Computed values

Sc<sub>6</sub>FeAg<sub>2</sub> (space group Amm2, #38)
functional: r2SCAN
remark: elastically unstable
elastic constant C<sub>11</sub>: 78.6 GPa
elastic constant C<sub>12</sub>: 61.5 GPa
elastic constant C<sub>13</sub>: 61.8 GPa
elastic constant C<sub>22</sub>: 95.3 GPa
elastic constant C<sub>23</sub>: 55.1 GPa
elastic constant C<sub>33</sub>: 97.0 GPa

MgHg<sub>3</sub>Te<sub>4</sub> (space group P-43m, #215)
functional: r2SCAN+rVV10
elastic constant C<sub>11</sub>: 51.7 GPa
elastic constant C<sub>12</sub>: 36.8 GPa
elastic constant C<sub>44</sub>: 19.2 GPa

Sr<sub>3</sub>Pd<sub>4</sub>In<sub>2</sub> (space group C2/m, #12)
functional: r2SCAN
elastic constant C<sub>44</sub>: 27.6 GPa
elastic constant C<sub>55</sub>: 19.2 GPa
elastic constant C<sub>66</sub>: 19.0 GPa
elastic constant C<sub>15</sub>: -1.6 GPa
elastic constant C<sub>25</sub>: 5.8 GPa
elastic constant C<sub>35</sub>: 6.5 GPa

C7H8O9PbS (space group P-1)
functional: r2SCAN+rVV10
elastic constant C<sub>44</sub>: 15.8 GPa
elastic constant C<sub>55</sub>: 9.2 GPa
elastic constant C<sub>66</sub>: 21.3 GPa
elastic constant C<sub>14</sub>: 1.8 GPa
elastic constant C<sub>15</sub>: -2.6 GPa
elastic constant C<sub>16</sub>: -7.4 GPa

Y<sub>2</sub>Mn<sub>3</sub>FeGe<sub>4</sub> (space group P-4m2, #115)
functional: r2SCAN
elastic constant C<sub>11</sub>: 154 GPa
elastic constant C<sub>12</sub>: 58.2 GPa
elastic constant C<sub>13</sub>: 54.4 GPa
elastic constant C<sub>33</sub>: 171 GPa
elastic constant C<sub>44</sub>: 61.0 GPa
elastic constant C<sub>66</sub>: 61.7 GPa

zinc cadmium selenocyanate (space group I-4, #82)
functional: r2SCAN
elastic constant C<sub>16</sub>: -0.3 GPa

Ge<sub>3</sub>As<sub>2</sub>P (space group C2/m, #12)
functional: r2SCAN+rVV10
elastic constant C<sub>46</sub>: 18.3 GPa

InSb<sub>3</sub>S<sub>6</sub> (space group P2<sub>1</sub>/m, #11)
functional: r2SCAN+rVV10
elastic constant C<sub>44</sub>: 10.6 GPa
elastic constant C<sub>55</sub>: 6.0 GPa
elastic constant C<sub>66</sub>: 0.3 GPa
elastic constant C<sub>15</sub>: -2.4 GPa
elastic constant C<sub>25</sub>: 0.9 GPa
elastic constant C<sub>35</sub>: 4.9 GPa

BiRuTe (space group P2<sub>1</sub>/c, #14)
functional: r2SCAN
elastic constant C<sub>44</sub>: 65.8 GPa
elastic constant C<sub>55</sub>: 59.2 GPa
elastic constant C<sub>66</sub>: 81.5 GPa
elastic constant C<sub>15</sub>: 8.5 GPa
elastic constant C<sub>25</sub>: -14.9 GPa
elastic constant C<sub>35</sub>: -14.6 GPa

V<sub>2</sub>GaAl<sub>2</sub> (space group C2/c, #15)
functional: r2SCAN
elastic constant C<sub>11</sub>: 194 GPa
elastic constant C<sub>12</sub>: 61.3 GPa
elastic constant C<sub>13</sub>: 48.6 GPa
elastic constant C<sub>22</sub>: 238 GPa
elastic constant C<sub>23</sub>: 93.2 GPa
elastic constant C<sub>33</sub>: 174 GPa

ScNb<sub>2</sub>C<sub>2</sub> (space group C2/c, #15)
functional: r2SCAN
elastic constant C<sub>44</sub>: 117 GPa
elastic constant C<sub>55</sub>: 138 GPa
elastic constant C<sub>66</sub>: 70.3 GPa
elastic constant C<sub>15</sub>: 8.4 GPa
elastic constant C<sub>25</sub>: -12.2 GPa
elastic constant C<sub>35</sub>: 19.3 GPa

YRu<sub>2</sub>Al<sub>2</sub>B (space group P4/mmm, #123)
functional: r2SCAN
elastic constant C<sub>11</sub>: 371 GPa
elastic constant C<sub>12</sub>: 91.4 GPa
elastic constant C<sub>13</sub>: 55.9 GPa
elastic constant C<sub>33</sub>: 268 GPa
elastic constant C<sub>44</sub>: 70.2 GPa
elastic constant C<sub>66</sub>: 116 GPa

Mn<sub>2</sub>CuSnGe (space group Pmma, #51)
functional: r2SCAN
elastic constant C<sub>44</sub>: 34.5 GPa
elastic constant C<sub>55</sub>: 38.1 GPa
elastic constant C<sub>66</sub>: 58.0 GPa

Sc<sub>4</sub>Te<sub>4</sub>Se (space group C2/m, #12)
functional: r2SCAN+rVV10
elastic constant C<sub>11</sub>: 94.9 GPa
elastic constant C<sub>12</sub>: 38.7 GPa
elastic constant C<sub>13</sub>: 27.8 GPa
elastic constant C<sub>22</sub>: 105 GPa
elastic constant C<sub>23</sub>: 21.1 GPa
elastic constant C<sub>33</sub>: 115 GPa

Ag<sub>2</sub>MgSiSe<sub>3</sub>S (space group Cm, #8)
functional: r2SCAN
elastic constant C<sub>11</sub>: 81.7 GPa
elastic constant C<sub>12</sub>: 37.3 GPa
elastic constant C<sub>13</sub>: 47.5 GPa
elastic constant C<sub>22</sub>: 80.5 GPa
elastic constant C<sub>23</sub>: 48.2 GPa
elastic constant C<sub>33</sub>: 72.3 GPa

SrNi<sub>4</sub>In<sub>6</sub> (space group I-42m, #121)
functional: r2SCAN
elastic constant C<sub>11</sub>: 164 GPa
elastic constant C<sub>12</sub>: 34.4 GPa
elastic constant C<sub>13</sub>: 56.6 GPa
elastic constant C<sub>33</sub>: 156 GPa
elastic constant C<sub>44</sub>: 49.9 GPa
elastic constant C<sub>66</sub>: 33.1 GPa